Task: estimate the transition-state theory on r2SCAN+rVV10 result for the reaction OH* + HexSH → C6H13S* + H2O (HexSH = hexanethiol) on a-SiO2 (4.1 OH/nm²) (1.45 nm² slab cell, gas phase at 10 Pa) (remark: not checked against measurements; one patch of a glass that a learned potential made; the slab has a lower form).
Answer: −kB d ln k_des/d(1/T) of the gaseous product at 250 °C 0.26 eV, log10(ν_des / s⁻¹) of the gaseous product at 250 °C 14.3 and 250 °C desorption rate constant of the gaseous product, as log10(k/s⁻¹) 11.8